With LAK ΔSCF on r²SCAN geometries, we obtain for an O atom (neighbours Zn at 1.95 Å (which has 4 O), In at 2.11 Å (5 O), In at 2.15 Å (6 O), In at 2.20 Å (6 O); 2.27 Å from the defect) at an O vacancy with one H 3.9 Å away (charge +1; as H on metal; the missing O was bonded to 1 In and 3 Zn; the metals nearest to the vacant site are Zn at 2.0 Å, Zn at 2.1 Å, Zn at 2.4 Å, In at 2.5 Å and In at 3.0 Å) in amorphous In-Ga-Zn-O (In:Ga:Zn = 3:1:1) (remark: not checked against measurements; a learned potential made the glass; without the cell's charged background, about 0.2 eV higher per unit of positive charge) a core-level O 1s binding-energy shift (relative to its element's mean in the defect-free film) of 0.38 eV.